DFT results

6H-perovskite Ba3CaRu2O9 by r²SCAN => mass per unit volume 6.01 g cm⁻³, E_hull (compound itself excluded from the hull) -73 meV/atom, atomisation energy per atom 5.47 eV atom⁻¹
Ga6GeAs4Te5 in Imm2 by r²SCAN => enthalpy of formation -0.33 eV atom⁻¹
rhombohedral CoRuSi2 in R3 by r²SCAN => bulk modulus B 219 GPa
triclinic Ag2NiTeO5 in P-1 by r2SCAN+U => average volume per atom 13.6 A^3/atom